Calculated properties

Q: What does DFT (r2SCAN) give for a complex of substitutional magnesium on the copper site and a missing oxygen atom (Mg_Cu–v_O) in cuprite Cu₂O (charge -1)?
A: The QTAIM charge of a single Cu atom 1.1 Å away from the defect centre is 0.27 e, the QTAIM charge of a single O atom 1.2 Å away from the defect centre is -1.26 e, the QTAIM charge of a single O atom 2.4 Å away from the defect centre is -1.19 e, the QTAIM charge of a single Cu atom 2.4 Å away from the defect centre is 0.43 e, the QTAIM charge of a single Cu atom 2.8 Å away from the defect centre is 0.20 e and the QTAIM charge of a single O atom 2.8 Å away from the defect centre is -1.22 e.

Q: What does DFT (r2SCAN) give for vacancy-mediated copper diffusion in cubic OsAl (Pm3̄m, no. 221) (on Os's site, paired with a vacancy of Os)?
A: The Bader charge of Cu in the lowest-energy configuration is -0.68 e, the μ(Cu) in the lowest-energy state is 0 μ_B, the ground-state relaxation volume is -1.9 Å^3, the shortest Cu-Al distance in the lowest-energy state is 2.60 Å and the shortest Cu-Os distance in the lowest-energy state is 2.94 Å.